Computed values

[LAK] AgSnF6 (space group P-1), +3% biaxial strain in the (001) plane: density of electronic states g(E) within roughly 0.2 eV on either side of the Fermi level = 0.607 states/eV per atom
[LDA] TiAl3-type Pd3In (space group I4/mmm), -1% biaxial strain in the (110) plane: density of electronic states g(E) within roughly 0.2 eV on either side of the Fermi level = 0.410 states/eV per atom, ⟨vF⟩ = 6.355 10⁵ m/s, strain-induced change in total energy = 2.205 meV atom⁻¹, average in-plane stress (σxx + σyy)/2 (tensile > 0) = -2.326 GPa
[PBEsol] SrAg5 (space group F-43m): density of electronic states g(E) within roughly 0.2 eV on either side of the Fermi level = 0.501 states/eV per atom
[r²SCAN+SOC] Sr2PtAl (space group R3m), +1% uniaxial strain parallel to [11-20]: density of electronic states g(E) within roughly 0.2 eV on either side of the Fermi level = 0.776 states/eV per atom, ⟨vF⟩ = 4.222 10⁵ m/s